crystal, case, functional, remark, ΔE(molecule → 2 OH) [eV]
one H2O molecule incorporated in a-Ga2O3 (intact or as two OH groups), "sites beside voids, averaged", r2SCAN meta-GGA, "a learned potential made the glass; not checked against measurements, and a related check on crystals missed", -0.42
"absorbed moisture (a single H2O, molecular or as two -OH groups) in low-density amorphous InGaZnO4 at 5.53 g/cc", "at a site beside a void where it rests at charge 0 as two hydroxyls, with O bonded to Zn at 1.96 Å, Zn at 2.00 Å, Zn at 2.02 Å, and O bonded to Zn at 2.00 Å, In at 2.11 Å", HISS, "a learned potential made the glass; not checked against measurements, and a related check on crystals missed; one site in one model; includes a lasting rearrangement of the glass", -1.50
one added water molecule (whole or as two hydroxyls) in amorphous Ga-Zn oxide (Ga:Zn = 1:2), mean over sites beside voids, r2SCAN meta-GGA, "a learned potential made the glass; not checked against measurements, and a related check on crystals missed", -0.42